Calculated properties

[RPBE] one adsorbed Ag atom on an Mo(100) substrate (remark: the same calculation in r2SCAN+rVV10 missed its lab check on barriers): surface migration energy by the hopping mechanism, easiest direction = 0.360 eV, activation energy for surface diffusion by hopping, second-lowest-barrier direction = 0.361 eV
[r2SCAN+rVV10] isolated manganese adatom on the (111) surface of silver subjected to 1.5% tensile biaxial strain (remark: not checked against measurements): surface migration energy by the hopping mechanism, easiest direction = 0.048 eV
[RPBE] one adsorbed S atom on an Al(111) substrate (remark: the same calculation in r2SCAN+rVV10 missed its lab check on barriers): surface migration energy by the hopping mechanism, easiest direction = 0.461 eV
[rev-vdW-DF2] single Mn adatom on monolayer WSe2 under 3% of biaxial tension (remark: the same calculation in r2SCAN+rVV10 missed its lab check on barriers; a closer site of lower spin may have been missed): surface migration energy by the hopping mechanism, easiest direction = 0.147 eV
[HSE06//r2SCAN+rVV10] single P adatom on clean AlN(10-10) (remark: the same calculation in r2SCAN+rVV10 missed its lab check on barriers; assumes that the spin changes freely along the path): surface migration energy by the hopping mechanism, easiest direction = 1.413 eV, activation energy for surface diffusion by hopping, second-lowest-barrier direction = 2.257 eV
[r2SCAN+rVV10] one adsorbed Mn atom on an Au(111) substrate (remark: this method missed its lab check on barriers): surface migration energy by the hopping mechanism, easiest direction = 0.068 eV, Ea (exchange mechanism, adatom with surface atom) = 0.617 eV
[rev-vdW-DF2] single Na atom adsorbed on monolayer WS2 (remark: the same calculation in r2SCAN+rVV10 missed its lab check on barriers): surface migration energy by the hopping mechanism, easiest direction = 0.054 eV
[RPBE] one adsorbed Re atom on an Ir(100) substrate (remark: the same calculation in r2SCAN+rVV10 missed its lab check on barriers): surface migration energy by the hopping mechanism, easiest direction = 1.491 eV, Ea (exchange mechanism, adatom with surface atom) = 0.656 eV
[PBEsol] single Ag adatom on clean GaAs(110) (remark: the same calculation in r2SCAN+rVV10 missed its lab check on barriers): surface migration energy by the hopping mechanism, easiest direction = 0.089 eV, activation energy for surface diffusion by hopping, second-lowest-barrier direction = 0.824 eV
[RPBE] a single Hf adatom on Cu(111) (remark: the same calculation in r2SCAN+rVV10 missed its lab check on barriers): surface migration energy by the hopping mechanism, easiest direction = 0.042 eV
[RPBE] single Ru adatom on N-covered Pt(111) (θ_N = 0.25 ML) (remark: not checked against measurements; the adatom is metastable, as it's lower once it enters or rearranges the surface; it may sink or react before it hops; the added element's arrangement is assumed): surface migration energy by the hopping mechanism, easiest direction = 0.868 eV
[PBEsol] single Hf atom adsorbed on monolayer MoTe2 (remark: the same calculation in r2SCAN+rVV10 missed its lab check on barriers; a closer site of lower spin may have been missed; the adatom is metastable, as it's lower once it enters or rearranges the surface): surface migration energy by the hopping mechanism, easiest direction = 0.676 eV
[PBEsol] lone Mg adatom on an octahedrally coordinated (1T) SnS2 monolayer (remark: the same calculation in r2SCAN+rVV10 missed its lab check on barriers): surface migration energy by the hopping mechanism, easiest direction = 0.677 eV
[PBEsol] a single S adatom on monolayer 1T-PtS2 (remark: the same calculation in r2SCAN+rVV10 missed its lab check on barriers): surface migration energy by the hopping mechanism, easiest direction = 1.228 eV
[rev-vdW-DF2] a single Na adatom on monolayer 1T-PtSe2 (remark: the same calculation in r2SCAN+rVV10 missed its lab check on barriers): surface migration energy by the hopping mechanism, easiest direction = 0.093 eV
[r2SCAN+rVV10] isolated Fe adatom on clean β-Si3N4(0001) (remark: this method missed its lab check on barriers; the surface is metastable, as it has a lower form): surface migration energy by the hopping mechanism, easiest direction = 1.677 eV
[PBEsol] a single B adatom on Zn(0001) (remark: the same calculation in r2SCAN+rVV10 missed its lab check on barriers; the adatom is metastable, as it's lower once it enters or rearranges the surface; the adatom is partly embedded, or the surface buckles under it): surface migration energy by the hopping mechanism, easiest direction = 0.332 eV
[rev-vdW-DF2] isolated B adatom on clean β-Mo2N(001) (remark: the same calculation in r2SCAN+rVV10 missed its lab check on barriers): surface migration energy by the hopping mechanism, easiest direction = 2.504 eV
[r2SCAN+rVV10] a single Cr adatom on Si(100)-(2×1), with one H on each dimer atom (remark: this method missed its lab check on barriers; the adatom is metastable, as it's lower once it enters or rearranges the surface; it lies within the top layers, so is no ordinary adatom; may depend on the cell and k-mesh): surface migration energy by the hopping mechanism, easiest direction = 0.329 eV
[PBEsol] one adsorbed P atom on an W(100) substrate (remark: the same calculation in r2SCAN+rVV10 missed its lab check on barriers): surface migration energy by the hopping mechanism, easiest direction = 1.922 eV, activation energy for surface diffusion by hopping, second-lowest-barrier direction = 1.955 eV
[PBEsol] single Au adatom on bare rutile TiO2(110) (remark: the same calculation in r2SCAN+rVV10 missed its lab check on barriers; depends on the slab's thickness): surface migration energy by the hopping mechanism, easiest direction = 0.213 eV
[RPBE] a single Pt adatom on Os(0001) (remark: the same calculation in r2SCAN+rVV10 missed its lab check on barriers): surface migration energy by the hopping mechanism, easiest direction = 0.315 eV
[rev-vdW-DF2] a single Zr adatom on TiN(111), with a full layer of NH in the places of the next N (remark: the same calculation in r2SCAN+rVV10 missed its lab check on barriers; the adatom is metastable, as it's lower once it enters or rearranges the surface; it has partly or wholly broken a bond of the surface; an idealized termination): surface migration energy by the hopping mechanism, easiest direction = 1.309 eV
[r2SCAN+rVV10] single Ir adatom on fcc Co(111) (remark: this method missed its lab check on barriers): surface migration energy by the hopping mechanism, easiest direction = 0.030 eV
[PBEsol] a single Y adatom on Pd(100) (remark: the same calculation in r2SCAN+rVV10 missed its lab check on barriers): surface migration energy by the hopping mechanism, easiest direction = 0.711 eV, Ea (exchange mechanism, adatom with surface atom) = 0.961 eV
[rev-vdW-DF2] isolated Sn atom adsorbed on the clean α-Al2O3(0001) surface (remark: the same calculation in r2SCAN+rVV10 missed its lab check on barriers): surface migration energy by the hopping mechanism, easiest direction = 0.336 eV
[r2SCAN+rVV10] a single Au adatom on diamond(111), with one H on each top C atom (remark: this method missed its lab check on barriers; a barrier under about 0.01 eV isn't resolved; the search for paths was incomplete): surface migration energy by the hopping mechanism, easiest direction = 0.006 eV
[r2SCAN+rVV10] single Os adatom on clean GaN(10-10) (remark: this method missed its lab check on barriers; the adatom is only metastable, as it can enter the surface; the adatom is metastable, as it's lower once it enters or rearranges the surface; it may sink or react before it hops; assumes that the spin changes freely along the path; functionals disagree on its spin): surface migration energy by the hopping mechanism, easiest direction = 0.571 eV, activation energy for surface diffusion by hopping, second-lowest-barrier direction = 1.254 eV
[PBEsol] individual tungsten atom adsorbed on Ta(110) with 1/4 ML of tungsten embedded in the first atomic layer (remark: not checked against measurements; the added element's arrangement is assumed): surface migration energy by the hopping mechanism, easiest direction = 1.423 eV
[r2SCAN+rVV10] adsorbed Mn monomer on clean TaN(100) (cubic, distorted) (remark: this method missed its lab check on barriers; the slab's magnetism may be an artefact; a soft, vacancy-free slab, unlike the real crystal): surface migration energy by the hopping mechanism, easiest direction = 0.314 eV, activation energy for surface diffusion by hopping, second-lowest-barrier direction = 0.370 eV
[PBEsol] single B adatom on clean MgO(100) (remark: the same calculation in r2SCAN+rVV10 missed its lab check on barriers): surface migration energy by the hopping mechanism, easiest direction = 1.219 eV
[r2SCAN+rVV10] a single Cu adatom on Rh(111) with a quarter monolayer of O (remark: not checked against measurements; the program warned about an electronic state; the slab's magnetism may be an artefact; the added element's arrangement is assumed): surface migration energy by the hopping mechanism, easiest direction = 0.489 eV